| formula | space group | case | theory | remark | result | experimental value |
|---|---|---|---|---|---|---|
| Zn5S4Te | I-4m2 | +0.5% biaxial strain in the (001) plane | PBEsol | - | harmonic average of the effective mass of holes over crystal directions 0.460 m0; energy relative to the unstrained structure 0.199 meV/atom; half-trace of the in-plane stress tensor (compression negative) 0.422 GPa | - |
| ordered W0.5Mo0.5Se0.5STe0.5 | - | 2D slab, -0.8% uniaxial strain along the shortest lattice vector | PBEsol | - | in-plane strain perpendicular to the loading direction 0.152 % | - |
| BaAlSiH | P3m1 | +1% biaxial strain parallel to (10-10) | PBE | - | computed min. direct gap 1.128 eV | - |
| Co5Rh | Pmm2 | - | optB88-vdW | doubtful: it includes the strain energy of another functional's geometry | ΔHf 0.04 eV/atom | - |
| Fe2CoNi5 | Pmmm | - | rev-vdW-DF2 | doubtful: it includes the strain energy of another functional's geometry | ΔHf -0.06 eV/atom | - |
| vacancy-ordered double perovskite Cs2TeCl6 | Fm-3m | +1% biaxial strain in the (001) plane | PBEsol | - | CBM effective mass 0.63 m0 | - |
| TaNbO5 | P2_1/m | - | PBE | - | ΔHf -2.77 eV/atom | - |
| LiBiCl4 | C2/m | - | SevenNet-l3i5+D3(BJ) (machine-learned potential) | - | incompressibility 14 GPa | - |
| tetragonal BaO2 | I4/mmm | +1% biaxial strain in the (110) plane | PBE | - | lattice parameter along the a axis 3.842 Å; c 6.992 Å; ρ_calc 5.450 g/cm^3; mean NN distance 1.916 Å; distance from barium to the closest atom in its first coordination shell 2.745 Å; maximum distance from Ba to its first-shell neighbors 2.839 Å | unstrained BaO2 (tetragonal CaC2 type, I4/mmm): a = 3.815, c = 6.851 Å (298 K); unstrained BaO2 (tetragonal, I4/mmm): density 5.43 g/cm³ |
| MnNiAl2 | P4/mmm | - | PBEsol | - | V/N 11.9 Å3/atom | - |
| TiNbSi2 | Immm | - | PET-MAD-S 1.6 (machine-learned potential) | - | ΔHf -0.43 eV/atom | - |
| VNbN2 | P3m1 | - | PBE+SOC | - | D(E) averaged from about 0.2 eV below to about 0.2 eV above EF 0.554 states/eV per atom; average vF 2.659 10⁵ m/s | - |
| LiPd | P-6m2 | -1.5% biaxial strain parallel to (10-10) | PET-OMAD-S (machine-learned potential) | - | lowest optical phonon frequency at Γ (imaginary shown as negative) 185.2 1/cm | - |
| B1 CsCl | - | uniaxial [111] strain of +1%, laterally clamped | PBE | - | energy relative to the unstrained structure 0.273 meV/atom; longitudinal stress in uniaxial tension (+) or compression (−) 0.196 GPa | - |
| Hf2ZrCN2 | I4/mmm | -2.4% biaxial strain parallel to (001) | PBE | - | lattice strain Δd/d0 of the (001) planes 1.066 % | - |
| GaAlP2 | P3m1 | - | PBEsol | - | ΘD (elastic) 465.9 K | - |